First-principles data

* wurtzite-structure MgO with 2 of its Mg atoms replaced by Zn, 16 formula units per cell, one quasi-random cell, stress-free: r2SCAN+rVV10 (remark: not checked against measurements; the wurtzite cell's phonons weren't tested) energy difference from the rocksalt polymorph 133.1 meV per formula unit